First-principles data

Within GGA-PBEsol, the band of the bend of GeH bonded to Ge and two Si (2 modes per cell) at the reacting site after the step SiHCl3(g) → SiCl3* + H* (at the two atoms of one dimer (bare Ge and bare Ge)) on clean Si(001)-2×1 (2.4 nm² cell) (remark: the product may have lower forms) is found to have an intensity-weighted mean harmonic frequency of 533 cm^-1.
Within PBEsol at r2SCAN's lattice, the Ca-Si pair (Ca_Ga–Si_Ga) in wurtzite GaN (charge 0, C1 symmetry, local vibrational mode: the 3rd highest of 9, mainly a stretch of N-Si) (remark: may lie within the host's longitudinal optical band) is found to have a harmonic vibrational frequency of 745 cm^-1.